Within DFT (r2SCAN), IrO2 (P42/mnm) (at 300 K) (remark: metallic, and in good metals electrons carry most of the heat; the lattice part leaves out scattering by electrons, so may be too high) is found to have a Wiedemann–Franz electronic thermal conductivity at 300 K of 85 W/(m K), a phonon thermal conductivity along the a axis of 120 W/(m K), a b-direction phonon thermal conductivity k$_{ph}$ of 120 W/(m K) and a lattice thermal conductivity along [001] of 280 W/(m K). Sr$_{2}$LaF$_{7}$ (P3m1) was studied in DFT (r2SCAN) (remark: signs depend on the cell's orientation), where its piezoelectric coefficient d$_{15}$ equals 5.6 pC/N, its piezoelectric coefficient d$_{22}$ equals -12.0 pC/N, its piezoelectric coefficient d$_{31}$ equals 1.1 pC/N and its piezoelectric coefficient d$_{33}$ equals -6.1 pC/N.